At the DFT-r2SCAN level, a near-interface O vacancy in polar-face SiO2/4H-SiC interface model 3 (4.4 Å into the amorphous SiO2 from interface 2, the C face, (000-1), of 4H-SiC against SiO2, at a site bonded to 2 Si) (remark: one site in one model; one charge is only metastable; the same calculation in HSE06 missed its lab check) shows an ε(+2/0) − E_VBM, 4H-SiC of -0.87 eV and an ε(+1/0) − E_VBM, 4H-SiC of -1.81 eV.